Computed values

r2SCAN predicts that phosphorus pentaselenide (P₂Se₅) (Fdd2) has an energy of formation of 0.0 eV per atom.
LDA+SOC predicts that Ca2CuSi (Amm2) (remark: doubtful: it includes the strain energy of another functional's geometry) has an energy of formation of -0.4 eV per atom.
rSCAN gives Ti₃InSi₂ (P4/mmm) (remark: doubtful: it includes the strain energy of another functional's geometry) an energy of formation of -0.4 eV per atom.
HSE06 predicts that kesterite-type Ag₂ZnGeSe₄ has an energy of formation of -0.4 eV per atom.
r2SCAN+D3(BJ)-ATM gives scheelite-type lutetium arsenate an energy of formation of -2.6 eV per atom.
PET-OMat-S (machine-learned potential) predicts that Co₃Ga₂Al (P4/mmm) has an energy of formation of -0.4 eV per atom.
SevenNet-0 (machine-learned potential) predicts that Sc3Ru2Ir (P4/mmm) has an energy of formation of -0.8 eV per atom.
r2SCAN predicts that La₂NiPd₃As₄ (C222) has an energy of formation of -1.0 eV per atom.
optB88-vdW predicts that PbSnSeTe (P2/m) has an energy of formation of -0.5 eV per atom.
vdW-DF-cx predicts that Ga₄SnSb₂Se (I-42m) has an energy of formation of -0.1 eV per atom.
revTPSS predicts that CaLa₂SiN (P4/mmm) (remark: doubtful: it includes the strain energy of another functional's geometry) has an energy of formation of -0.9 eV per atom.
SevenNet-l3i5+D3(BJ) (machine-learned potential) gives ordered Mg₀.₇₅Zn₀.₂₅O (P3m1) an energy of formation of -2.4 eV per atom.
r2SCAN+SOC predicts that Al3Ga2PAs4 (Imm2) has an energy of formation of -0.6 eV per atom.
PBEsol gives B₃Sb₂P (Cmc2₁) an energy of formation of 0.1 eV per atom.
LDA predicts that LuNbSi (P4/nmm) has an energy of formation of -0.7 eV per atom.
r2SCAN gives ordered NaLi₂As₀.₅Sb₀.₅ (Pmm2) an energy of formation of -0.7 eV per atom.
r2SCAN+D3(BJ)-ATM gives In2GaAl2Sb5 (I-4m2) (remark: doubtful: it includes the strain energy of another functional's geometry) an energy of formation of -0.2 eV per atom.
SevenNet-0 (machine-learned potential) gives Ca₂HgF₆ (Immm) an energy of formation of -3.1 eV per atom.
r2SCAN+D3(BJ) predicts that La3In2Ga (P-3m1) has an energy of formation of -0.6 eV per atom.
optB88-vdW predicts that InGa3AlSb5 (Imm2) (remark: doubtful: it includes the strain energy of another functional's geometry) has an energy of formation of -0.1 eV per atom.
SCAN+rVV10 predicts that MgY₃C (Pm-3m) has an energy of formation of -0.3 eV per atom.
PET-OMat-S (machine-learned potential) predicts that ScPtAg (I4mm) has an energy of formation of -0.7 eV per atom.
LDA predicts that ScCu₂AlO₄ (P-3m1) has an energy of formation of -2.4 eV per atom.
PET-MAD-S 1.6 (machine-learned potential) gives TaIrSi (F-43m) an energy of formation of -0.8 eV per atom.